| formula | space group | method | energy of formation [eV per atom] | measured |
|---|---|---|---|---|
| tetragonal Mn₂B | I4/mcm | B3LYP | 0.14 | formation enthalpy = -91.6 kJ/mol, or -0.316 eV/atom (tetragonal, 298 K) |